Simulation summary

crystal; symmetry; method; reflectance at 450 nm [%]; reflectance at 550 nm [%]; reflectance at 633 nm [%]; reflectance at 650 nm [%]
Sr2AgSb; Amm2; r2SCAN+rVV10; 36; 33; 44; 45
BiCu4SrP2; P4/mmm; DFT-r2SCAN; 38; 39; 41; 40
PdCa2SrBa; P4/mmm; DFT-r2SCAN; 49; 49; 54; 55
ZnCu3Pt2; P21/m; DFT-r2SCAN; 53; 59; 65; 66
ZnCoLa4; F-43m; DFT-r2SCAN; 63; 67; 66; 67
BiAgBa; P63/mmc; r2SCAN+rVV10; 42; 55; 51; 50
Pd3NiSe4; P42/m; DFT-r2SCAN; 47; 46; 48; 48
Rh2NiY3; P4/mmm; DFT-r2SCAN; 37; 41; 52; 54
Sn2Ga3In2; P-1; DFT-r2SCAN; 79; 79; 80; 81
Pd6Ca2P3; P-62m; DFT-r2SCAN; 51; 52; 53; 54
In2Nb3TiC2; P3m1; DFT-r2SCAN; 51; 48; 47; 47
Al3Zn2Y2; Cmcm; DFT-r2SCAN; 54; 58; 59; 58
AlCuSc; Imma; DFT-r2SCAN; 39; 52; 60; 61
Bi3Pd2Sr2; Cmcm; r2SCAN+rVV10; 42; 50; 52; 52
Ga3PtBa; Cmcm; DFT-r2SCAN; 45; 55; 63; 64
Zn6Cu6Ca; Immm; DFT-r2SCAN; 69; 77; 82; 83
NbTi3; Pmmn; DFT-r2SCAN; 56; 58; 58; 58
La3Au4Si4; Immm; DFT-r2SCAN; 43; 47; 47; 47
Pd3CaP2; C2/m; DFT-r2SCAN; 37; 45; 58; 59
Hf5Sc; P-62m; DFT-r2SCAN; 55; 58; 50; 49
V2MoB4; Immm; DFT-r2SCAN; 50; 52; 55; 56
Sn2Ni3Sr; P63/mmc; DFT-r2SCAN; 39; 44; 50; 51
Ag3ThI2Br6; C2/m; r2SCAN+rVV10; 14; 12; 11; 11
SnInMg; P2/m; DFT-r2SCAN; 77; 87; 88; 88
Y5Al3C4; P4/mbm; DFT-r2SCAN; 38; 41; 42; 41
BiMgLa2; P4/mmm; r2SCAN+rVV10; 50; 57; 52; 51
Sr2Mg4AgAu3; P-4m2; DFT-r2SCAN; 76; 76; 77; 77
SnIn4Mg3; C2/m; DFT-r2SCAN; 76; 81; 85; 85
Y5As4Te; C2/m; r2SCAN+rVV10; 36; 35; 32; 32
Sc2S; P63/mmc; DFT-r2SCAN; 26; 39; 41; 41
GaCuY; Pnma; DFT-r2SCAN; 40; 48; 56; 58
Sn2AgCa2; P4/mbm; DFT-r2SCAN; 43; 56; 56; 56